DFT results

Formula & Case & Theory & Remark & Result \\
\hline
addition WOF4(g) + SiH2Cl2(g) → W(SiH2ClO)ClF4(g) & - & ωB97X-D3(BJ) & - & r(Si···Cl) in the product (cleaved bond) 3.56 Å; Si–Cl Mayer bond order in the product (broken bond) 0.00; r(W–Cl) for the bond formed in the product 2.29 Å; Mayer bond order of the new W-Cl bond in the product 1.13; r(Si–O) for the bond formed in the product 1.66 Å; Mayer bond order of the new Si-O bond in the product 0.97 \\
intermediate in the aqueous cleavage of the Si-Cl bond of Si(SiH3)3-Cl (a cluster model of silicon after a halogen's etch) by NH3 & 3 further explicit waters, etchant at 1 mol/L, associative path; at this point: adduct & B3LYP-D4/C-PCM & - & distance between the central Si and the leaving Cl 2.759 Å; Si–N distance to the incoming group 1.941 Å; angle θ between the newly formed bond and the bond to the leaving group (LG) 176 ° \\
the reactant complex of the gas-phase silylation IrCl3 + Si2H6 → Ir(SiH3)Cl2 + SiH3Cl & triplet & ωB97X-D3(BJ) & - & Si–Cl separation for the bond created by the reaction 3.35 Å; Mayer bond order of the Si–Cl bond formed in the reaction 0.06 \\
the transition state of the gas-phase ligand exchange BCl3 + SiH(CH3)3 → BHCl2 + SiCl(CH3)3 & singlet path & ωB97X-D3(BJ) & - & distance between the Si and Cl atoms of the bond being made 2.52 Å; Mayer bond order of the forming Si-Cl bond 0.42 \\
transition state for gas-phase ligand exchange between SiCl4 and SiH3N(CH3)2 to give SiCl3N(CH3)2 and SiH3Cl & along the singlet reaction coordinate & ωB97X-D3(BJ) & - & distance between the Si and Cl atoms of the bond being made 2.33 Å; Mayer bond order of the forming Si-Cl bond 0.64 \\
gas-phase TS connecting the reactants HfCl4 and cyclo[NHSiH2NHSiH2] with the product Hf(NHSiH2NHSiH2Cl)Cl3 & singlet path; second reactant: a molecular model of a silazane ring of two Si; surface modeled: silicon nitride & ωB97X-D3(BJ) & - & distance between the Si and Cl atoms of the bond being made 2.41 Å; Mayer bond order of the forming Si-Cl bond 0.55 \\
gas-phase transition state leading from WCl5 + SiH(NH2)3 to WHCl4 + SiCl(NH2)3 & doublet path; second reactant: a molecular model of a hydride on nitride; surface modeled: silicon nitride & ωB97X-D3(BJ) & another of the model's groups binds in the highest saddle, which may lie too low & distance between the Si and Cl atoms of the bond being made 2.40 Å; Mayer bond order of the forming Si-Cl bond 0.59 \\
gas-phase insertion pathway from SiH2Cl2 + SiCl2 to SiH2ClSiCl3 & - & ωB97X-D3(BJ) & - & r(Si···Cl) in the product (cleaved bond) 3.56 Å; Si–Cl Mayer bond order in the product (broken bond) 0.03; Si-Si distance (new bond in the product) 2.32 Å; Si-Si Mayer bond order (new bond in the product) 0.91; r(Si–Cl) for the bond formed in the product 2.04 Å; Mayer bond order of the new Si-Cl bond in the product 1.21 \\
post-reactive complex for RhCl(PF3)2 + Si2H6 → Rh(SiH3)(PF3)2 + SiH3Cl (silylation, gas phase) & in the singlet electronic state & ωB97X-D3(BJ) & - & Si–Cl separation for the bond created by the reaction 2.08 Å; Mayer bond order of the Si–Cl bond formed in the reaction 1.08 \\
gas-phase abstraction from SiHCl3 by SiH3 to form SiHCl2 and SiH3Cl & - & ωB97X-D3(BJ) & - & Si-Cl bond length in the second product (bond formed by the reaction) 2.05 Å; Mayer bond order of the new Si-Cl bond in the second product 1.13; Si Hirshfeld charge (product 2) 0.34 e \\
gaseous SiCl2(NHMe2) & name: dichloro(dimethylamine)silicon & ωB97X-D3(BJ) & - & Si–Cl distance (center to ligand) 2.143 Å; Si-N internuclear distance 2.019 Å; ∠Cl–Si–Cl 98 °; Cl-Si-N bond angle 91 ° \\
the gas-phase silylation VOCl3 + Si2H6 → VO(SiH3)Cl2 + SiH3Cl & - & ωB97X-D3(BJ) & - & Si-Cl bond length in the second product (bond formed by the reaction) 2.05 Å; Mayer bond order of the new Si-Cl bond in the second product 1.13; Si Hirshfeld charge (product 2) 0.34 e \\
gas-phase TS connecting the reactants MoCl5 and cyclo[OSiH2OSiH2OSiH2] with the product Mo(OSiH2OSiH2OSiH2Cl)Cl4 & doublet path; second reactant: a molecular model of a siloxane ring of three Si; surface modeled: silica & ωB97X-D3(BJ) & - & distance between the Si and Cl atoms of the bond being made 2.29 Å; Mayer bond order of the forming Si-Cl bond 0.68 \\
gaseous SiCl(NH2)3⁺ & doublet, cation of: triaminochlorosilane & ωB97X-D3(BJ) & - & Si-Cl internuclear distance 1.999 Å; center-to-ligand d_min(Si–N) 1.667 Å; largest Si–N separation between centre and ligand 1.741 Å; θ_min(Cl–Si–N) 108 °; largest angle subtended at Si by Cl and N 123 °; θ_min(N–Si–N) 93 ° \\
the transition state of the gas-phase reaction HfCl4 + Si(OH)(OSiH3)3 → Hf(OH)Cl3 + SiCl(OSiH3)3 & singlet path; second reactant: a molecular model of a lone silanol; surface modeled: silica & ωB97X-D3(BJ) & another of the model's groups binds in the highest saddle, which may lie too low & distance between the Si and Cl atoms of the bond being made 2.16 Å; Mayer bond order of the forming Si-Cl bond 0.85 \\
transition state for gas-phase ligand exchange between SnCl4 and SiH2Cl2 to give SnHCl3 and SiHCl3 & along the singlet reaction coordinate & ωB97X-D3(BJ) & - & distance between the Si and Cl atoms of the bond being made 2.30 Å; Mayer bond order of the forming Si-Cl bond 0.69 \\
gaseous SiCl2(CO)⁻ & doublet, anion of: carbonyldichlorosilicon & ωB97X-D3(BJ) & - & Si–Cl distance (center to ligand) 2.176 Å; Si-C internuclear distance 2.062 Å; θ_min(C–Si–Cl) 91 °; largest angle subtended at Si by C and Cl 94 °; ∠Cl–Si–Cl 99 ° \\
gaseous SiCl2(NH3)⁺ & doublet, cation of: amminedichlorosilicon & ωB97X-D3(BJ) & - & Si–Cl distance (center to ligand) 2.000 Å; Si-N internuclear distance 1.910 Å; ∠Cl–Si–Cl 116 °; Cl-Si-N bond angle 102 ° \\
gas-phase abstraction from SiH2Cl2 by SiCl3 to form SiH2Cl and SiCl4 & - & ωB97X-D3(BJ) & - & Si-Cl bond length in the second product (bond formed by the reaction) 2.02 Å; Mayer bond order of the new Si-Cl bond in the second product 1.25; Si Hirshfeld charge (product 2) 0.34 e \\
pre-reaction complex of the gas-phase oxidative addition Co(CH2CHCH2)(CO)2 + SiH2Cl2 → Co(CH2CHCH2)(SiH2Cl)Cl(CO)2 & in the singlet electronic state & ωB97X-D3(BJ) & - & Si–Cl distance (bond broken in the reaction) 2.09 Å; MBO of the Si–Cl bond that breaks in the reaction 1.07; Co–Si separation for the bond created by the reaction 2.22 Å; Mayer bond order of the Co–Si bond formed in the reaction 0.78; Co–Cl separation for the bond created by the reaction 3.51 Å; Mayer bond order of the Co–Cl bond formed in the reaction 0.04 \\
gaseous SiCl2I2 & - & PBE0-D3(BJ) & - & bond length d(Si–Cl) 2.03 Å; bond length d(Si–I) 2.42 Å \\
post-reactive complex for CuCl + Si2Cl6 → Cu(SiCl3) + SiCl4 (silylation, gas phase) & in the singlet electronic state & ωB97X-D3(BJ) & - & Si–Cl separation for the bond created by the reaction 2.00 Å; Mayer bond order of the Si–Cl bond formed in the reaction 1.32 \\
the transition state of the gas-phase abstraction SiHCl3 + SiCl3 → SiHCl2 + SiCl4 & doublet path & ωB97X-D3(BJ) & - & interatomic distance R(Si-Cl) of the cleaving bond 2.35 Å; MBO(Si–Cl) for the breaking bond 0.66; distance between the Si and Cl atoms of the bond being made 2.30 Å; Mayer bond order of the forming Si-Cl bond 0.74 \\
gas-phase formation of SiH2ClI and AlClI2 from SiH2Cl2 and AlI3 via ligand exchange & - & ωB97X-D3(BJ) & - & length of the first reactant's silicon–chlorine bond undergoing reaction 2.04 Å; MBO(Si–Cl) for the reacting bond in the first reactant 1.18; Hirshfeld charge q_Si in reactant 1 0.35 e; length of the aluminum–iodine bond that reacts in the second reactant 2.43 Å; Al-I Mayer BO (reacting bond, reactant 2) 1.29; aluminum partial charge in reactant 2 (Hirshfeld scheme) 0.35 e \\
reactant complex of the gas-phase reaction HfCpCl3 + Si(OH)3(Si(OH)3) → Hf(Si(OH)3)CpCl2 + SiCl(OH)3 & singlet; second reactant: a molecular model of an oxygen vacancy, which is an Si-Si bond; surface modeled: silica & ωB97X-D3(BJ) & - & Si–Cl separation for the bond created by the reaction 3.18 Å; Mayer bond order of the Si–Cl bond formed in the reaction 0.07 \\
gaseous SiCl(OEt) & name: chloro(ethoxo)silicon & ωB97X-D3(BJ) & - & Si-Cl internuclear distance 2.114 Å; Si-O internuclear distance 1.624 Å; Cl-Si-O bond angle 103 ° \\
the transition state of the gas-phase ligand exchange SiCl4 + AlH3 → SiHCl3 + AlH2Cl & singlet path, step 2 of 2 & ωB97X-D3(BJ) & - & Si–Cl distance (bond broken in the reaction) 2.36 Å; MBO of the Si–Cl bond that breaks in the reaction 0.62; Al–H distance (bond broken in the reaction) 1.72 Å; MBO of the Al–H bond that breaks in the reaction 0.36; Si–H separation for the bond created by the reaction 1.59 Å; Mayer bond order of the Si–H bond formed in the reaction 0.57 \\
transition state of the gas-phase ligand exchange Ni(tmeda)Cl2 + Si2H6 → NiH(tmeda)Cl + SiH3SiH2Cl & triplet path; tmeda: tetramethylethylenediamine & ωB97X-D3(BJ) & - & distance between the Si and Cl atoms of the bond being made 2.27 Å; Mayer bond order of the forming Si-Cl bond 0.74 \\
the product complex of the gas-phase reaction SiCl3(CH2CH2CH3) + Si(NH2)4 → Si(NH2)3(NHSiCl2(CH2CH2CH3)) + HCl & singlet; second reactant: a molecular model of an amino group; surface modeled: silicon nitride & ωB97X-D3(BJ) & - & Si–Cl distance (bond broken in the reaction) 4.94 Å; MBO of the Si–Cl bond that breaks in the reaction 0.00; H–N distance (bond broken in the reaction) 2.89 Å; MBO of the H–N bond that breaks in the reaction 0.00; Si–N separation for the bond created by the reaction 1.70 Å; Mayer bond order of the Si–N bond formed in the reaction 1.24 \\
gaseous SiCl3(OAc) & name: (acetato)trichlorosilane & ωB97X-D3(BJ) & - & Si–Cl distance (center to ligand) 2.014 Å; center-to-ligand d_min(Si–O) 1.651 Å; largest Si–O separation between centre and ligand 2.906 Å; θ_min(Cl–Si–Cl) 109 °; maximum Cl-Si-Cl angle 111 °; θ_min(Cl–Si–O) 84 ° \\
gas-phase reaction SiCl(CH3)3 + Si(OH)3(Si(OH)3) → Si(CH3)3(Si(OH)3) + SiCl(OH)3 & second reactant: a molecular model of an oxygen vacancy, which is an Si-Si bond; surface modeled: silica & ωB97X-D3(BJ) & - & length of the first reactant's silicon–chlorine bond undergoing reaction 2.08 Å; MBO(Si–Cl) for the reacting bond in the first reactant 1.09; Hirshfeld charge q_Si in reactant 1 0.39 e; reacting Si–Si bond distance in reactant 2 2.32 Å; second-reactant Si–Si Mayer bond order for the bond that reacts 0.88; reaction-site Si charge in the second reactant from Hirshfeld population analysis 0.42 e \\
the gas-phase ligand exchange SiH2I2 + SiH2Cl2 → SiHClI2 + SiH3Cl & - & ωB97X-D3(BJ) & - & r_Si–Cl (new bond in product 1) 2.03 Å; Mayer bond order between the newly bonded Si and Cl atoms in the first product 1.21; Hirshfeld charge of Si in the first product 0.25 e; Si-H bond length in the second product (bond formed by the reaction) 1.48 Å; Mayer bond order of the new Si-H bond in the second product 0.95; Si Hirshfeld charge (product 2) 0.34 e \\